{"compound": "initially bare TiN(100), after adding 8.4 Cl per nm²", "system": "one impact of a neutral 50 eV Ar atom, incident along the normal, aimed at a point 0.1 Å from the highest atom, which is Cl, on a line that passes 0.10 Å from Cl 2.2 Å above the top and 0.10 Å from Ti at the top, slab at 0 K, at the moment of the greatest force on the projectile", "method": "r2SCAN+rVV10 on r2SCAN geometries", "remark": "not checked against measurements; one trajectory, not a mean", "potential energy (relative to the slab at rest and the projectile far away) [eV]": 25.19}
{"compound": "rearranged form of amorphous Si3N4 with NH2 and NH", "system": "one impact of a neutral 25 eV H atom, incident along the normal, aimed at a point 0.1 Å from the highest Si atom, on a line that passes 0.60 Å from H 0.7 Å above the top and 0.66 Å from N at the top, slab at 0 K, at the moment of the greatest force on the projectile", "method": "r²SCAN", "remark": "not checked against measurements; one trajectory, not a mean; a learned potential made the glass", "potential energy (relative to the slab at rest and the projectile far away) [eV]": 18.69}
{"compound": "Si0.5Ge0.5(100)-(2×1), with one Cl on each dimer atom", "system": "one impact of a neutral 15 eV Ar atom, incident along the normal, aimed at a point 0.1 Å from the middle of the widest gap between the top atoms, on a line that passes 1.85 Å from Ge 1.2 Å below the top and 0.23 Å from Ge 2.5 Å below the top, slab at 0 K, at the moment of the greatest force on the projectile", "method": "r²SCAN", "remark": "not checked against measurements; one trajectory, not a mean", "potential energy (relative to the slab at rest and the projectile far away) [eV]": 11.19}
{"compound": "F/Si(100)-(2×1) (two F per dimer, one on each atom)", "system": "one impact of a neutral 25 eV F atom, straight down the normal, aimed 1.31 Å off the Si atom sitting 2.5 Å below the top and 0.63 Å off the Si atom sitting 3.9 Å below the top, slab at 0 K, at the point of strongest force on the projectile", "method": "PBEsol on r2SCAN geometries", "remark": "not checked against measurements; one trajectory, not a mean", "potential energy (relative to the slab at rest and the projectile far away) [eV]": 11.04}